First-principles data

compound	system	theory	shortest H-Pt bond length between adsorbate and surface [Å]
atomic H adsorbed on Pt(111), with a quarter layer of O in fcc hollows (2×2)	surface concentration 0.94E14 cm-2	rev-vdW-DF2	1.56